DFT results

crystal, case, functional, remark, result
amorphous MoO3 with 4.1 OH per nm² (a model of molybdenum's native oxide), "reaction RuCp2 → Ru(C5H5)* + C5H5* (RuCp2 = bis(cyclopentadienyl)ruthenium), 1.46 nm² cell, gas at 10 Pa", transition-state theory on rev-vdW-DF2//r²SCAN+rVV10, this method missed its lab check on sticking probabilities; a higher saddle may lie on the way; a lower path may exist; a structure isn't fully relaxed; an electron probably moves on adsorption; one patch of a glass that a learned potential made; the adsorbed molecule is an ion; the path was followed in a higher electronic state; the saddle covers only part of the step; with estimated vibrations, log10(k/s⁻¹) from the adsorbed state at 250 °C -15.7
bare Ru(0001), "bis(cyclopentadienyl)nickel adsorbed on a full inhibitor layer of aniline (bound by aniline → C6H6N* + ½ H2; 1.9 per nm²), 1.57 nm² cell", transition-state theory on r²SCAN+rVV10, not checked against measurements; with estimated vibrations, Arrhenius activation energy for molecular desorption (250 °C) 0.78 eV; log10 of the desorption prefactor of the molecularly adsorbed species in s⁻¹ at 250 °C 16.7; log10 of the molecular desorption rate constant in s⁻¹ at 150 °C 7.3; log10 of the molecular desorption rate constant in s⁻¹ at 250 °C 9.2; log10 of the molecular desorption rate constant in s⁻¹ at 350 °C 10.3
β-Si3N4(0001) with 6.0 Cl and 6.0 NH per nm², "reaction MoCl5 → MoCl4(Cl)* + Cl* (in which the surface's Si-Cl bond parts, with what it took from the surface in brackets), 1.50 nm² cell", HSE06-D3(BJ)//r²SCAN+rVV10, r2SCAN+rVV10 missed its lab check on barriers, activation energy Ea referenced to the adsorbed state 1.84 eV; ETS relative to the separated reactants 1.32 eV
W(110) (clean surface), "reaction MoF6 → MoF5* + F* at a full inhibitor layer of ethanol (bound by EtOH → C2H5O* + ½ H2; 6.7 per nm²), less one molecule per cell,, 1.48 nm² supercell, gas pressure 10 Pa", transition-state theory on r²SCAN+rVV10, "not checked against measurements; each molecule is taken to wait as the bound ion; from a constrained structure, not a true saddle; the adsorbed precursor is ionized, so this holds only at about one per cell; the inhibitors move aside, over an unknown barrier; the reference layer relaxed to a lower form; the top may be a constrained point on the way into the layer; with estimated vibrations", log10 of the pre-exponential factor for the reaction from the adsorbed state in s⁻¹ at 400 °C 12.2; log10(k/s⁻¹) from the adsorbed state at 400 °C 5.5
"TiN(111), with a full layer of O in the places of the next N, and H on one O in three, carrying the product of O-H* + CoCp2 → O-Co(C5H5)* + CpH", "reaction Co(C5H5)* + H2 → CoH* + CpH, A = 0.93 nm² per cell", RPBE//r²SCAN+rVV10, not checked against measurements; the precursor's own reaction is doubtful; the reference surface isn't in its lowest form, "activation energy Ea referenced to the adsorbed state 0.69 eV; ETS relative to the separated reactants 0.68 eV; largest barrier from any local minimum along the path 0.64 eV; ΔEr for forming the adsorbed products from the non-interacting reactants 0.30 eV; net reaction energy with reactants and products at infinite separation 1.19 eV; E(separated products) − E(separated reactants), with the surface annealed 1.01 eV"
hydroxylated hexagonal La2O3(0001) (10.0 OH/nm²), "reaction O-H* + HfCl4 → O-HfCl3* + HCl at a full inhibitor layer of butanethiol (bound by BuSH + OH* → C4H9S* + H2O; 5.8 per nm²), A = 1.20 nm² per cell", ωB97M-V//r²SCAN+rVV10, "not checked against measurements; a higher saddle may lie on the way; from a constrained structure, not a true saddle; other bonds change too; the slab has a lower form; the surface has many forms, and lower ones may exist", "ETS relative to the separated reactants 1.52 eV; activation energy Ea referenced to the adsorbed state 1.91 eV; transition-state energy difference between the inhibited and uninhibited surfaces (inhibited − uninhibited, each at its best site) 4.15 eV"
"amorphous Ta2O5 with an OH density of 4.7 nm⁻², functionalized through Mo(cht)(CO)3 → Mo(cht)(CO)2* + CO, cht = cycloheptatriene", "H2 adsorbed, A = 1.27 nm² per cell", rev-vdW-DF2//r²SCAN+rVV10, not checked against measurements; one patch of a glass that a learned potential made; the slab has a lower form, ΔE_ads for the molecularly adsorbed state (negative = stable) -0.10 eV
bare Cu(111), "reaction C2H2N3* + H2 → triazole + H* at a full inhibitor layer of 1,2,4-triazole (bound by triazole → C2H2N3* + ½ H2; 5.4 per nm²), 1.48 nm² cell, gas at 10 Pa", transition-state theory on optB88-vdW//r²SCAN+rVV10, r2SCAN+rVV10 missed its lab check on layers' densities and losses; a higher saddle may lie on the way; a lower path may exist; an unconfirmed saddle; with estimated vibrations, "decadic logarithm of the reverse reaction rate constant, k in s⁻¹, at 250 °C 4.8; log10 γ (γ = reaction probability per collision) at 250 °C -11.9"
bare Mo(110), "reaction C4H10O3P* → C4H10O2P* + O* at a full inhibitor layer of butylphosphonic acid (bound by BuPO3H2 → PC4H10O3* + ½ H2; 5.9 per nm²), 1.54 nm² cell", transition-state theory on r²SCAN+rVV10, "this method missed its lab check on layers' densities and losses; a structure isn't fully relaxed; faster ways of decomposing weren't searched; other bonds change too; the product can fall back, so it assumes a further step that takes 1 s; the products may lie far above their lowest places; with estimated vibrations", "log10 of the site-normalized net reaction rate in s⁻¹ at 350 °C, with competing channels neglected -1.1; log10 of the site-normalized net reaction rate in s⁻¹ at 450 °C, with competing channels neglected -0.7"
"Si0.5Ge0.5(100) terminated with OH on the Si atom and H on the Ge atom of every dimer, on alternate sides of the row", "reaction Ru(tmm)(CO)3 → Ru(tmm)(CO)2* + CO (Ru(tmm)(CO)3 = tricarbonyl(trimethylenemethane)ruthenium) at a full inhibitor layer of (dimethylamino)trimethylsilane (bound by SiMe3(NMe2) + H* → SiC3H9* + C2H7N; 3.3 per nm²), A = 1.22 nm² per cell", optB88-vdW//r²SCAN+rVV10, "not checked against measurements; from a constrained structure, not a true saddle; one random arrangement of the alloy", "ETS relative to the separated reactants 5.66 eV; activation energy Ea referenced to the adsorbed state 6.29 eV; transition-state energy difference between the inhibited and uninhibited surfaces (inhibited − uninhibited, each at its best site) 4.79 eV"
amorphous HfO2 with 6.7 OH/nm², "reaction O-H* + SiMe2(nOct)(NMe2) → O-SiMe2(nOct)* + HNMe2 (SiMe2(nOct)(NMe2) = (dimethylamino)dimethyl(octyl)silane), 2.39 nm² supercell, gas pressure 10 Pa", transition-state theory on optB88-vdW//r²SCAN+rVV10, r2SCAN+rVV10 missed its lab check on sticking probabilities; a lower path may exist; includes a rearrangement of the surface; one patch of a glass that a learned potential made, "log10 of the site-normalized net reaction rate in s⁻¹ at 150 °C, with competing channels neglected -9.3; log10 of the site-normalized net reaction rate in s⁻¹ at 250 °C, with competing channels neglected -5.6; log10 of the site-normalized net reaction rate in s⁻¹ at 350 °C, with competing channels neglected -3.4; log10 of the site-normalized net reaction rate in s⁻¹ at 450 °C, with competing channels neglected -3.5"
Pt(111) (clean surface), "reaction [C4H9S]* + MoCl5 → Cl* + [C4H9S]MoCl4 at a full inhibitor layer of butanethiol (bound by BuSH → C4H9S* + ½ H2; 5.4 per nm²), 1.67 nm² supercell, gas pressure 10 Pa", transition-state theory on optB88-vdW//r²SCAN+rVV10, "not checked against measurements; a lower path may exist; each molecule is taken to wait as the bound ion; from a constrained structure, not a true saddle; the adsorbed precursor is ionized, so this holds only at about one per cell; the top may be a constrained point on the way into the layer; with estimated vibrations", Arrhenius parameter Ea for the rate constant from the adsorbed state at 400 °C 2.43 eV; log10(k/s⁻¹) from the adsorbed state at 400 °C -6.3
hydroxyl-covered wurtzite ZnO(0001) (bridging OH coverage 5.6 nm⁻²), "reaction Hf(NMe2)4 → Hf(NMe2)3* + NMe2* (Hf(NMe2)4 = tetrakis(dimethylamido)hafnium) at a full inhibitor layer of (dimethylamino)trimethylsilane (bound by SiMe3(NMe2) + H* → SiC3H9* + C2H7N; 2.8 per nm²), less one molecule per cell,, 1.44 nm² supercell, gas pressure 10 Pa", transition-state theory on optB88-vdW//r²SCAN+rVV10, "not checked against measurements; a lower path may exist; a surface atom is drawn up, over an unknown barrier; from a constrained structure, not a true saddle; the polar slab has an unscreened field; the top may be a constrained point on the way into the layer; with estimated vibrations", log10(k/s⁻¹) from the adsorbed state at 250 °C -0.7
"Si(100)-(2×1), with one OH and one H on each dimer, and every OH on the same side of the row", "tricarbonyl(trimethylenemethane)ruthenium adsorbed, 1.18 nm² cell, gas at 10 Pa", transition-state theory on r²SCAN+rVV10, not checked against measurements, "log₁₀ of the equilibrium fractional surface coverage of the undissociated molecule at 250 °C, reactions excluded -8.8"
clean TiC(100), "reaction Ru(EtCp)2 → Ru(EtCp)* + EtCp* (Ru(EtCp)2 = bis(ethylcyclopentadienyl)ruthenium), A = 1.21 nm² per cell", RPBE//r²SCAN+rVV10, r2SCAN+rVV10 missed its lab check on barriers; a structure isn't fully relaxed; crowded by its periodic images, activation energy Ea referenced to the adsorbed state 2.55 eV; ETS relative to the separated reactants 3.06 eV
"methylated amorphous SiO2 as a model for SiOCH, with 2.8 Si–CH3 nm⁻² and 1.4 OH nm⁻²", "tricarbonyl(trimethylenemethane)ruthenium adsorbed on a full inhibitor layer of 1,3-diisopropylimidazol-2-ylidene (bound by IiPr + H* → C9H17N2*; 0.7 per nm²), 1.45 nm² supercell, gas pressure 10 Pa", transition-state theory on ωB97M-V//r²SCAN+rVV10, not checked against measurements; one patch of a glass that a learned potential made; the slab may have a lower form; with estimated vibrations, "log₁₀ of the equilibrium fractional surface coverage of the undissociated molecule at 250 °C, reactions excluded -8.7"
"bare cubic TaN(100), distorted", "reaction Mo(cht)(CO)3 → C10H7MoO3* + H* (by C-H scission, on the surface's metal atoms; Mo(cht)(CO)3 = tricarbonyl(cycloheptatriene)molybdenum), A = 1.54 nm² per cell", rev-vdW-DF2//r²SCAN+rVV10, r2SCAN+rVV10 missed its lab check on barriers; a structure isn't fully relaxed; its electronic state is in doubt; the adsorbed molecule has a nearly broken bond; the ideal slab's distortion is peculiar to this cell, activation energy Ea referenced to the adsorbed state 0.96 eV
"bare WC(0001), ending in W", "reaction Hf(NMe2)4 → C8H23HfN4* + H* (by C-H scission; Hf(NMe2)4 = tetrakis(dimethylamido)hafnium) at a full inhibitor layer of (dimethylamino)trimethylsilane (bound by SiMe3(NMe2) → SiC4H12N* + CH3*; 1.1 per nm²), 0.88 nm² cell", rev-vdW-DF2//r²SCAN+rVV10, not checked against measurements; other bonds change too, ΔEr for forming the adsorbed products from the non-interacting reactants -1.15 eV
Co(0001) (clean surface), "H2O adsorbed on a full inhibitor layer of butylphosphonic acid (bound by BuPO3H2 → PC4H10O3* + ½ H2; 5.4 per nm²), 1.47 nm² supercell, gas pressure 10 Pa", transition-state theory on rev-vdW-DF2//r²SCAN+rVV10, r2SCAN+rVV10 missed its lab check on layers' densities and losses, "log₁₀ of the equilibrium fractional surface coverage of the undissociated molecule at 250 °C, reactions excluded -13.3"
"amorphous Al2O3 with an OH density of 7.2 per nm², holding the product of O-H* + MoO2Br2 → O-MoO2Br* + HBr", "reaction MoO2Br* + H2 → MoHOBr(OH)*, A = 1.11 nm² per cell", ωB97M-V//r²SCAN+rVV10, not checked against measurements; one patch of a glass that a learned potential made; the slab has a lower form, activation energy Ea referenced to the adsorbed state 1.87 eV; ETS relative to the separated reactants 1.74 eV; ΔEr for forming the adsorbed products from the non-interacting reactants 0.30 eV